Computed values

[OFR2] chalcopyrite cadmium germanium arsenide [No. 122]: enthalpy of formation = -0.11 eV per atom; vs measured: formation enthalpy = -0.168 eV/atom